Simulation summary

tetragonal SrRuAs [P4/nmm] | rVV10 | elastic stiffness c33: 27.51 GPa | elastic stiffness c44: 19.30 GPa | Poisson's ratio (Hill): 0.190 | polycrystalline P-wave velocity: 3.451 km s⁻¹ | transverse elastic wave velocity in the polycrystal: 2.134 km s⁻¹ | Debye temperature derived from elastic moduli: 238.2 K
monoclinic HfSnPtTe6 [Cm] | MACE-MPA-0 (machine-learned potential) | lowest zone-center optical phonon frequency (negative if imaginary): 24.47 cm-1
orthorhombic ordered ZnSn0.5Ge0.5N2 [Pmn21], +2.25% biaxial strain in the (010) plane | GLLB-SC | effective mass of electrons: 0.13 m_e
cubic Sr2ScNbO6 [Fm-3m] | SCAN+rVV10 | effective mass of electrons: 0.61 m_e